Simulation summary

V_O with added N near the a-Al2O3/a-SiO2 interface, 0.6 Å into the amorphous Al2O3 from interface 1
functional: TASK
remark: one site in one model; one charge is only metastable; an unsure charge correction; the same calculation in HSE06 missed its lab check
(+3/+2) charge transition level above the a-Al2O3 VBM: -1.22 eV